First-principles data

amorphous Ga-Zn-O with Ga:Zn = 2:1, Ga atom (bonded to 4 O; 3.36 Å from the defect) at an O vacancy holding two H (charge 0; as two H on metals; the missing O was bonded to 2 Ga and 1 Zn; nearest metals Ga at 2.0 Å, Zn at 2.0 Å, Ga at 2.3 Å, Ga at 3.2 Å and Ga at 3.2 Å) by LAK on r2SCAN geometries (remark: such values missed their lab check; a learned potential made the glass) => ⁷¹Ga quadrupolar coupling constant C_Q -19.6 MHz
In-doped wurtzite GaN with In on 8.33% of cation sites, (0001) epitaxial film, 0% biaxial strain, alloy modeled by one Ga₄₄In₄N₄₈ SQS, polarization reversal of 48 formula units along the lowest path found without constraints by r2SCAN+rVV10 (remark: not checked against measurements) => barrier height for polarization switching 119.7 meV per formula unit
rock salt lead sulfide, Fe interstitial defect by r2SCAN+rVV10 => d_min(Fe–S), q = +3 2.29 Å, d_min(Fe–S), q = +2 2.30 Å, d_min(Fe–S), q = +1 2.26 Å
formation of CH₂CCH* and H* from CH₂CHCH* on the Al/Rh-terminated RhAl(110) slab with Al(CH₃) preadsorbed at a surface density of 5.9 nm⁻², in-plane cell area 1.01 nm² by r2SCAN+rVV10//rev-vdW-DF2 (remark: the same calculation in rev-vdW-DF2 missed its lab check on clean surfaces' barriers; the barrier may be far too high, as the path may not begin at the reactant's lowest pose; the layer rearranges into a higher form than its reference, and a lower one may exist; only an estimate, as no saddle converged) => transition-state destabilization relative to the clean surface, both energies referenced to the gas (positive = less stable) 2.14 eV
BN in the cubic F-43m structure with 3.12% of the B atoms replaced by C (2.7×10²¹ cm⁻³), ordered doping, neutral 3m-symmetry centers, lattice parameters constrained to undoped r2SCAN values, excluding spin-orbit coupling by TASK on r2SCAN geometries (remark: not checked against measurements; the conduction band edge is ill-defined) => doping-induced shift of the lowest majority-spin CBM sublevel -2.193 eV, share of spectral weight held by the lowest level resulting from the splitting of the majority-spin CBM 9 %, doping-induced shift of the second-lowest majority-spin CBM sublevel 0.034 eV, spectral weight of level 2 (second-lowest in energy) of the split conduction band edge, majority spin 66 %, majority-spin doping-induced shift of the third-lowest split conduction band edge level 0.429 eV, spectral weight of the third-lowest level into which the conduction band edge splits, majority spin 23 %
rock-salt ZnO with 1 Be for Zn in 16 formula units, stress-free, space group R3m, pseudocubic axes a ≤ b ≤ c, single domain at 0 K and fixed strain by DFT-PBEsol (remark: the same calculation in r2SCAN+rVV10 missed its lab check; the gap is narrow, which makes responses unsure) => mean zero-frequency dielectric permittivity ε(0) 25.9, εa(0) 25.9, static dielectric tensor component εbb 25.9, total (ionic + electronic) dielectric constant in the c direction 25.9
HCOOH/Rh(100) adsorption system by detailed balance with unit sticking on rev-vdW-DF2 (remark: this method missed its lab check on binding energies) => log10(k_des/s⁻¹) at 200 °C 8.2, log10(k_des/s⁻¹) at 300 °C 9.5, log10(k_des/s⁻¹) at 400 °C 10.4
cubic gallium arsenide, substitutional Mg on the Ga site paired with substitutional Si on the Ga site, charge 0, atom: Mg with 4 As at 2.53 to 2.57 Å, part of the defect by PBEsol ΔSCF on r2SCAN geometries (remark: such values missed their lab check, which had only other elements; one k-point can split like atoms by about 0.3 eV; the frozen core may make Mg's shifts 10 to 20% too large) => Mg 2p core-level shift with respect to Mg_Ga in the -1 charge state 0.29 eV
SiO₂(101) (α-cristobalite, single SiOH: 4.9 nm⁻²), C atom (in C4H13N2OSi; bonded to 3 H and N; one of 4 alike) of the adsorbed product of the step O-SiH(NMe2)2* + H2O2 → O-Si(NMe2)2(OH)* + H2O (earlier: SiH(NMe2)3 binds at O-H and loses NMe2 as HNMe2), surface concentration Γ = 0.61 nm⁻² by PBEsol ΔSCF on r2SCAN+rVV10 geometries (remark: not checked against measurements; the product may have lower forms) => chemical shift ΔEb of the C 1s core level relative to C with 3 H and one N as bonded neighbours in an isolated HSi(NMe2)3 molecule 0.19 eV
amorphous In2O3, In atom (bonded to 6 O; 3.94 Å from the defect) at an O vacancy (charge +2; the missing O was bonded to 3 In; nearest metals In at 2.2 Å, In at 2.4 Å, In at 2.6 Å, In at 3.0 Å and In at 3.4 Å) by DFT-r2SCAN (remark: not checked against measurements; a learned potential made the glass; without the cell's charged background, about 0.2 eV higher per unit of positive charge; with the core hole its sign may differ) => initial-state In 1s core-level binding energy shift relative to the In average in the defect-free film 0.15 eV, ΔEB(In 1s, initial state) with respect to the same site in the defect-free cell -0.09 eV
zinc-blende ZnS (F-43m), Hf on Zn's site by r2SCAN with HSE06 band edges => zero-phonon line for hole capture in charge state +1 2.16 eV, structural relaxation energy after a defect of charge +1 captures a hole 0.32 eV, average phonon energy ⟨ħω⟩ for hole trapping at a defect of charge +1 32 meV, lower bound on the Huang–Rhys factor S for hole capture in charge state +1 9.7, classical activation barrier to radiationless hole capture at a centre of charge +1 2.69 eV, photoluminescence linewidth at 300 K for recombination of a valence-band hole with the defect in charge state +1 0.32 eV
insertion reaction SiHCl₃ + SiHCl → SiHCl₂SiHCl₂ in the gas phase by ωB97X-D3(BJ) => entropy of reaction at 298 K and 1 bar -164.1 J/(mol K), reaction zero-point energy change ΔE_ZPE 9.5 kJ/mol
HfZrO4 (Pc), F on O's site next to La on Hf's site, polar orthorhombic phase, Hf and Zr in alternate (001) planes, charge -2, on the O site with 2 Zr at 2.04 to 2.16 Å and 1 Hf at 2.13 Å by DFT-r2SCAN => net atomic charge from Bader analysis for one Zr atom 2.8 Å from the center of the defect 2.19 e, net atomic charge from Bader analysis for one O atom 3.2 Å from the center of the defect -1.33 e, O Bader charge (mean of 2 atoms, 3.3 Å from defect centre) -1.35 e, net atomic charge from Bader analysis for one O atom 3.4 Å from the center of the defect -1.34 e, net atomic charge from Bader analysis for one O atom 3.5 Å from the center of the defect -1.33 e, O Bader charge (mean of 2 atoms, 3.7 Å from defect centre) -1.33 e
corundum (alumina), substitutional Ga on the Al site paired with substitutional La on the Al site, charge -1, spin 1/2, about C1 symmetry, nucleus: O with 3 Al at 1.81 to 1.92 Å and 1 Ga at 1.98 Å, 1.98 Å from the atom with the most spin by DFT-HSE06 (remark: this charge is never the stable one) => Np↑ − Np↓ in the atom's PAW sphere 0.079 electrons
CH₃ adsorbed on the (10-15) surface of ruthenium precovered with 2.2 tmm per nm², 1.35 nm² cell, tmm: trimethylenemethane by optB88-vdW//rev-vdW-DF2 (remark: the same calculation in rev-vdW-DF2 missed its lab check on clean surfaces; the layer rearranges into a lower form than its reference; the layer has a lower arrangement that the search missed; the search may have missed a lower arrangement of the layer) => ΔE_ads (negative for stable adsorption) -2.37 eV, weakening of adsorption relative to the clean surface (positive if weaker) 0.18 eV
glassy Sc₂O₃, one Ar atom, at one cell's bottleneck, in a ring of 4 Sc and 4 O atoms, centred 1.98 Å from the nearest atom of the undisturbed glass, closest contact Ar to O 2.38 Å by r2SCAN on r2SCAN+rVV10 geometries (remark: not checked against measurements; a learned potential made the glass; bonds of the glass change; a lower path may be missing) => activation energy of permeability (peak of the lowest-barrier path across the glass, gas-phase reference) 5.52 eV, diffusion energy barrier ΔE_diff (top of the easiest pathway through the glass, with the lowest-energy site as zero) 3.28 eV
hydroxylated wz-ZnO(0001) with 5.6 bridging OH per nm², reaction OH* + EtOH → OEt* + H2O (surface group's replacement), A = 1.08 nm² per surface cell by HSE06-D3(BJ)//r2SCAN+rVV10 (remark: not checked against measurements; a more strongly bound state lies off this path; the polar slab has an unscreened field) => E_ads before reaction (negative = bound) -1.01 eV
clean (111) surface of iridium, C atom (in a molecule with no bond to the surface; bonded to H, N and 2 C; one of 2 alike) of intact adsorbed SiH3(NiPr2), surface concentration Γ = 0.98 nm⁻² by r2SCAN ΔSCF on r2SCAN+rVV10 geometries (remark: not checked against measurements; at best metastable, as a reacted form is lower) => core-level C 1s binding-energy shift (relative to C bonded to H, N and 2 C in gaseous SiH3(NiPr2), after adding the adsorbate-free surface's work function) -1.18 eV, initial-state part of the C 1s shift (relative to C bonded to H, N and 2 C in gaseous SiH3(NiPr2), after adding the adsorbate-free surface's work function) 0.79 eV, final-state (screening) part of the C 1s shift (relative to C bonded to H, N and 2 C in gaseous SiH3(NiPr2), after adding the adsorbate-free surface's work function) -1.97 eV
non-crystalline InGaZnO₄, O atom (neighbours Ga at 1.86 Å (which has 5 O), Ga at 1.89 Å (5 O), In at 2.16 Å (5 O)), defect-free quenched configuration #6, spectral broadening 1 eV, measured ZnO peak used as the energy calibration standard by r2SCAN with half a core hole (remark: not checked against measurements; a learned potential made the glass) => O K-edge XANES peak height (absolute cross section, peak 1 of 3) 0.98 Mb, absolute height of the 2nd of 3 peaks in the oxygen K-edge absorption spectrum 0.76 Mb, O K-edge absorption cross section at the 3rd of 3 peaks 0.85 Mb
an O vacancy with added N near the interface of amorphous ZrO2 on amorphous Al2O3, 0.1 Å into the amorphous Al2O3 from interface 1 by TASK (remark: one site in one model; the glass itself may hold the carrier; the passivant doesn't stay bonded at the defect; a nearby site is lower; a lower state of another sort isn't counted; includes a wider rearrangement of the stack; an unsure charge correction; its depth differs with its charge; the same calculation in HSE06 missed its lab check) => defect level (+5/+4) above EV of a-ZrO₂ 0.63 eV
TiN(001)/a-SiO₂/TiN(001) stack with 1.7 extra O atoms per nm², Ti atom (bonded to 5 N at 2.11 to 2.16 Å and 1 Si at 2.78 Å; 1.9 Å from the defect's centre; in the electrode's outer plane) at an O vacancy (1.9 Å into the amorphous SiO2 from the electrode's outer plane) in a stack by PBEsol ΔSCF on r2SCAN geometries (remark: atoms' shifts narrowly missed their lab check; one small model of the interface) => Ti 2p3/2 CEBE (zero at EF, scale calibrated to one measured line) 455.71 eV, Ti 2p XPS peak shift on the binding-energy scale, measured from the mean position inside the defect-free electrode 0.17 eV, initial-state term of the Ti 2p XPS chemical shift, measured from the mean peak position within the electrode of the model without the defect 0.17 eV, Ti 2p CLS, final-state part (ref. electrode interior mean, no defect) 0.00 eV
cleavage of the Si–Ge bond by aqueous F⁻ in the SiF₃-Ge(SiH₃)₃ cluster model of SiGe, plus 3 explicit H2O, etchant conc. 1 M, proceeding associatively by ωB97M-V/C-PCM//B3LYP-D4 (remark: this method missed its lab check; rough, as its top isn't a saddle; ωB97M-V's barriers for Ge and SiGe are far above those from measured etch rates) => ΔG‡ at 25 °C (maximum rise in G from the reactants or any prior minimum) 36.2 kJ/mol, log₁₀(k_TST/s⁻¹) per bond (25 °C, [etchant] = 1 M) 6.5
cubic palladium (Fm-3m), F interstitial defect, most favorable position, F 4-fold coordinated by Pd by DFT-r2SCAN (remark: run without spin, though r2SCAN would give the crystal moments) => ħω_min of the three F normal modes (frozen host) 40 meV, ħω_2 of F in the frozen host (ω1 ≤ ω2 ≤ ω3) 40 meV, vibrational quantum hν of F in a rigid host (stiffest of three modes) 40 meV
alpha-Ti (P63/mmc), Ta migration by the vacancy mechanism, path: the lowest for long-range travel, on Ti's site, paired with a vacancy of Ti by DFT-r2SCAN => activation barrier for hopping 0.58 eV